Computed values

trigonal As$_2$CdEuMg (#156) was studied in r2SCAN, where its average net Bader charge per Eu atom equals 1.38 e, its average net Bader charge per Mg atom equals 1.60 e, its average net Bader charge per Cd atom equals 0.38 e and its average net Bader charge per As atom equals -1.68 e.
monoclinic AsOsSe (#14) was studied in r2SCAN, where its average net Bader charge per Os atom equals 0.19 e, its average net Bader charge per As atom equals 0.09 e and its average net Bader charge per Se atom equals -0.27 e.
trigonal BiIrO$_6$Zr (#163) was studied in r2SCAN, where its average net Bader charge per Bi atom equals 2.09 e, its average net Bader charge per Zr atom equals 2.66 e, its average net Bader charge per Ir atom equals 2.00 e and its average net Bader charge per O atom equals -1.13 e.
orthorhombic AgCu$_2$Mg (#59) was studied in r2SCAN, where its average net Bader charge per Mg atom equals 1.59 e, its average net Bader charge per Cu atom equals -0.42 e and its average net Bader charge per Ag atom equals -0.75 e.
Within r2SCAN, orthorhombic zinc orthostannate (#65) is found to have an average net Bader charge per Zn atom of 1.31 e, an average net Bader charge per Sn atom of 2.55 e and an average net Bader charge per O atom of -1.29 e.
Within r2SCAN, monoclinic CrFe$_2$Rh$_2$ (#15) is found to have an average net Bader charge per Cr atom of 0.80 e, an average net Bader charge per Fe atom of 0.35 e and an average net Bader charge per Rh atom of -0.76 e.
tetragonal La$_4$Sn$_3$Zr (#140) was studied in r2SCAN, where its average net Bader charge per La atom equals 1.15 e, its average net Bader charge per Zr atom equals 0.74 e and its average net Bader charge per Sn atom equals -1.78 e.
YMn2AlC (Cmcm) was studied in r2SCAN, where its average net Bader charge per Y atom equals 1.78 e, its average net Bader charge per Mn atom equals -0.36 e, its average net Bader charge per Al atom equals 0.55 e and its average net Bader charge per C atom equals -1.61 e.